Calculated properties

According to LDA on r2SCAN+rVV10 geometries, a free-standing ZrO2 slab (parent phase: polar orthorhombic Pca21, orientation: (111), cation layers: 5) (polar axis c, at +3% biaxial strain, bare) (remark: not checked against measurements; includes the effect of the field from its faces' net charge) has an excess energy per surface area (mean of both faces, relative to the equally strained crystal) of 1.478 J/m² and an energy relative to the bulk monoclinic (P21/c) phase without strain of 584.9 meV per cation.